When Si4Ge3Sn (Amm2) (at 1 GPa) is calculated with HSE06, the computed band-gap energy is 0.48 eV.
We ran PET-MAD-S 1.6 (machine-learned potential) on monoclinic In3AsS3 (P21/m, #11) and found that its min. optical phonon freq. at Γ (imag. as negative) is 38.35 1/cm.
When cubic BaSrPbRuO6 (F-43m, #216) is calculated with PBEsol (remark: not the ground state), the cell volume per atom is 14.4 Å3/atom.
When trigonal Hf4Si2CP (P-3m1, #164) is calculated with optB88-vdW, the cell volume per atom is 17.1 Å3/atom.